DFT results

At the DFT-r2SCAN level, a freestanding 0.79-nm-diameter nanowire oriented along the [2-1-10] direction of VSi2 in P6_222, #180 (18 atoms/cell, cell formula V6Si12) (remark: this method missed its lab check on elements' work functions; partly reconstructed from the ideal cut; magnetic here, unlike the bulk, perhaps spuriously) shows a work function of 4.66 eV.